Compound & System & Method & Remark & Result \\
\hline
amorphous InGaZnO_x (In/Ga/Zn molar ratio 1/4/1) & O atom (bonded to 2 In and 2 Ga; 3.36 Å from the defect) at an O vacancy (charge +2; the missing O was bonded to 3 In and 1 Ga; nearest metals In at 2.4 Å, In at 2.5 Å, In at 2.5 Å, Ga at 2.5 Å and Ga at 3.2 Å) & LAK on r2SCAN geometries & such values missed their lab check; a learned potential made the glass; includes a lasting rearrangement of the glass & quadrupole coupling C_Q of ¹⁷O -2.39 MHz \\
indium gallium oxide (amorphous, 2 In per 1 Ga) & O atom (bonded to 3 In and 1 Ga; 2.27 Å from the defect) at an O vacancy holding one H (charge -1; as H on metal; the missing O was bonded to 4 In; nearest metals In at 2.0 Å, In at 2.2 Å, In at 2.4 Å, In at 2.6 Å and Ga at 3.4 Å) & r²SCAN & such values missed their lab check; a learned potential made the glass; it may ionize in a larger cell; metals trap two of the electrons, and in HSE06 such forms are almost never as stable as charge +1; includes a lasting rearrangement of the glass & quadrupole coupling C_Q of ¹⁷O 2.58 MHz; field-gradient asymmetry η 0.40 \\
amorphous Ga-Zn oxide (Ga:Zn = 1:2) & O atom (bonded to 4 Zn at 1.90 to 1.98 Å), defect-free, quenched sample 7 & HSE06 on r2SCAN geometries & such values missed their lab check; a learned potential made the glass & quadrupole coupling C_Q of ¹⁷O 1.88 MHz \\
indium gallium oxide (amorphous, 1 In per 2 Ga) & O atom (bonded to 3 In and 1 Ga; 3.26 Å from the defect) at an O vacancy holding two H (charge +2; as one H on metal and a hydroxyl; the missing O was bonded to 2 In and 1 Ga; nearest metals Ga at 1.9 Å, In at 2.3 Å, In at 2.4 Å, In at 3.4 Å and Ga at 3.5 Å) & r²SCAN & such values missed their lab check; a learned potential made the glass; includes a lasting rearrangement of the glass & quadrupole coupling C_Q of ¹⁷O 2.74 MHz; field-gradient asymmetry η 0.63 \\
amorphous InGaZnO_x (In/Ga/Zn molar ratio 5/1/6) & O atom (bonded to 1 Ga and 3 Zn; to 1 Ga and 2 Zn without the defect; 3.16 Å from the defect) at interstitial H (charge -1; as H on metal; nearest metals Zn at 1.6 Å, In at 2.6 Å, Zn at 2.7 Å, Ga at 3.1 Å and Zn at 3.1 Å) & r²SCAN & such values missed their lab check; a learned potential made the glass; usually not the lowest form at this charge; includes a lasting rearrangement of the glass & quadrupole coupling C_Q of ¹⁷O 2.99 MHz; field-gradient asymmetry η 0.53 \\
amorphous InGaZnO_x (In/Ga/Zn molar ratio 2/1/1) & O atom (bonded to 1 In, 1 Ga and 1 Zn at 1.88 to 2.19 Å), quenched sample no. 8, free of defects & r²SCAN & such values missed their lab check; a learned potential made the glass & quadrupole coupling C_Q of ¹⁷O 4.04 MHz; field-gradient asymmetry η 0.42 \\
amorphous InGaZnO_x (In/Ga/Zn molar ratio 3/2/1) & O atom (bonded to 1 In, 1 Ga and 1 Zn; 3.38 Å from the defect) at an O vacancy (charge +2; the missing O was bonded to 1 In, 1 Ga and 1 Zn; nearest metals Ga at 2.1 Å, Zn at 2.1 Å, In at 2.2 Å, Ga at 3.1 Å and Ga at 3.3 Å) & LAK on r2SCAN geometries & such values missed their lab check; a learned potential made the glass & quadrupole coupling C_Q of ¹⁷O 4.65 MHz \\
amorphous InGaZnO_x (In/Ga/Zn molar ratio 4/1/1) & O atom (bonded to 4 In; 3.94 Å from the defect) at an O vacancy with one H 4.0 Å away (charge -1; as H on metal; the missing O was bonded to 4 In; the metals nearest to the vacant site are In at 1.7 Å, In at 1.9 Å, In at 2.0 Å, Zn at 3.7 Å and Ga at 3.8 Å) & LAK on r2SCAN geometries & such values missed their lab check; a learned potential made the glass; metals trap two of the electrons, and in HSE06 such forms are almost never as stable as charge +1 & quadrupole coupling C_Q of ¹⁷O -1.60 MHz \\